Crystal, System, Method, Remark, "Energy of molecular adsorption, with negative values meaning bound [eV]"
"amorphous TiO2 with 4.1 OH per nm², carrying the product of O-H* + MoO2Br2 → O-MoO2Br* + HBr", "H2 adsorbed, 1.46 nm² cell", rev-vdW-DF2//r2SCAN+rVV10, not checked against measurements; one patch of a glass that a learned potential made; the precursor's own reaction is doubtful, -0.08
"a-Al2O3 (7.2 OH nm⁻²) holding the O-Ru(C5H5)* left by the reaction of bis(cyclopentadienyl)ruthenium with O-H*, which releases cyclopentadiene", "H2 adsorbed, 1.11 nm² cell", ωB97M-V//r2SCAN+rVV10, not checked against measurements; a bond of the adsorbed molecule is much longer than in the gas; one patch of a glass that a learned potential made; the slab has a lower form, -0.19
"Co (0001), bare", "H2O adsorbed on a full inhibitor layer of acetic acid (bound by AcOH → C2H3O2* + ½ H2; 6.8 per nm²), 1.47 nm² cell", r2SCAN+rVV10, this method missed its lab check on layers' densities and losses, -0.65
"W (110), bare", "tetraisopropoxohafnium adsorbed on a full inhibitor layer of butanethiol (bound by BuSH → C4H9S* + ½ H2; 6.1 per nm²), 1.48 nm² cell", r2SCAN+rVV10, not checked against measurements, -0.72
amorphous HfO2 with 6.7 OH/nm², "HfCl4 adsorbed on a full inhibitor layer of butyl(dimethylamino)dimethylsilane (bound by SiMe2(nBu)(NMe2) + H* → SiC6H15* + C2H7N; 2.5 per nm²), less one molecule per cell,, 1.19 nm² cell", HSE06-D3(BJ)//r2SCAN+rVV10, not checked against measurements; includes a rearrangement of the surface; one patch of a glass that a learned potential made, -1.74
"O-precovered Mo(110) (θ = 0.5 ML, threefold hollows, 2×1 structure)", "HfCl4 adsorbed on a full inhibitor layer of butanethiol (bound by BuSH → C4H9S* + ½ H2; 5.0 per nm²), 1.82 nm² cell", rev-vdW-DF2//r2SCAN+rVV10, not checked against measurements, -0.43
amorphous SiO2 with 4.1 OH/nm², "Si(NCO)4 adsorbed on a full inhibitor layer of (dimethylamino)trimethylsilane (bound by SiMe3(NMe2) + H* → SiC3H9* + C2H7N; 2.8 per nm²), 1.45 nm² cell", rev-vdW-DF2//r2SCAN+rVV10, not checked against measurements; one patch of a glass that a learned potential made; the slab has a lower form, -0.60
"monoclinic ZrO2(-111), hydroxylated (4.5 bridging OH per nm²)", "H2O adsorbed on a full inhibitor layer of ethanol (bound by EtOH + OH* → C2H5O* + H2O; 4.5 per nm²), 1.33 nm² cell", HSE06-D3(BJ)//r2SCAN+rVV10, r2SCAN+rVV10 missed its lab check on layers' densities and losses, -1.18
"Co native oxide surface model: wurtzite CoO(0001), 5.7 OH/nm², all bridging", "tetrakis(dimethylamido)hafnium adsorbed on a full inhibitor layer of bis(dimethylamino)dimethylsilane (bound by SiMe2(NMe2)2 + H* → SiC4H12N* + C2H7N; 2.8 per nm²), less one molecule per cell,, 1.40 nm² cell", HSE06-D3(BJ)//r2SCAN+rVV10, not checked against measurements, -0.85
bare TiSi2(001) in the C54 phase, "dimethylbis(methylcyclopentadienyl)hafnium adsorbed, 1.57 nm² cell", RPBE//r2SCAN+rVV10, not checked against measurements; includes a rearrangement of the surface; the slab has a lower form, 0.17
F-covered TiN(111) with all sites of the next N plane occupied by F, "MoO2Cl2 adsorbed, 0.93 nm² cell", r2SCAN+rVV10, not checked against measurements; includes a rearrangement of the surface, -0.75
"Cu (111), bare", "(1,3-cyclohexadiene)(methylcyclopentadienyl)iridium adsorbed on a full inhibitor layer of aniline (bound by aniline → C6H6N* + ½ H2; 5.4 per nm²), less one molecule per cell,, 1.48 nm² cell", r2SCAN+rVV10, not checked against measurements, -0.63
"Ru (0001), bare", "TiBr4 adsorbed on a full inhibitor layer of (dimethylamino)trimethylsilane (bound by SiMe3(NMe2) → SiC5H14N* + ½ H2; 1.9 per nm²), 1.57 nm² cell", r2SCAN+rVV10, "not checked against measurements; it binds more strongly between the inhibitors; the adsorbed precursor is ionized, so this holds only at about one per cell", -0.98
H/Ge(100)-(2×1) at one H per dimer atom, "tricarbonyl(trimethylenemethane)ruthenium adsorbed, 1.28 nm² cell", rev-vdW-DF2//r2SCAN+rVV10, not checked against measurements, -0.35
"Pt (111), bare", "tetrakis(dimethylamido)hafnium adsorbed on a full inhibitor layer of acetic acid (bound by AcOH → C2H3O2* + ½ H2; 7.2 per nm²), less one molecule per cell,, 1.67 nm² cell", optB88-vdW//r2SCAN+rVV10, "not checked against measurements; the inhibitors move aside, over an unknown barrier", -1.54
4H-SiC(0001) surface with each outermost Si atom capped by a single H, "tetrakis(ethylmethylamido)hafnium adsorbed, 1.56 nm² cell", rev-vdW-DF2//r2SCAN+rVV10, not checked against measurements; on the hexagonally stacked one of this polytype's two terraces, -0.62
"Si(100)-(2×1), with one NH2 and one H on each dimer, and every NH2 on the same side of the row", "MoOCl4 adsorbed, 1.18 nm² cell", r2SCAN+rVV10, not checked against measurements; an electron probably moves on adsorption, -1.51
"amorphous Si3N4, surface groups: 4.3 NH2/nm² + 4.3 NH/nm²", "MoCl5 adsorbed on a full inhibitor layer of phenol (bound by phenol → C6H5O* + H*; 1.7 per nm²), less one molecule per cell,, 1.16 nm² cell", r2SCAN+rVV10, not checked against measurements; its electronic state is in doubt; one patch of a glass that a learned potential made; the slab has a lower form, -1.56